orthorhombic LiO2Br (space group Cmcm) by HSE06+D3(BJ) → volume per atom 14.3 A^3/atom
Hf2CrIr (space group P4/mmm) by r2SCAN+rVV10 (remark: doubtful: it includes the strain energy of another functional's geometry) → formation energy per atom -0.52 eV/atom
Ta3Ir2 (space group P4/mmm) by PET-OMAD-S (machine-learned potential) → minimum optical phonon frequency ω_min at the Γ point (imaginary modes negative) 34.02 1/cm
monoclinic Ag3InP2O8 (space group C2/m) by DSH → theoretical minimum vertical band gap 4.731 eV